Calculated properties

formula; system; method; remark; maximum zone-center phonon frequency (no LO-TO splitting) [cm⁻¹]
L10 AuCu; (001) biaxial strain, ε = +1.5%; DFT (PBEsol); without LO-TO splitting; 201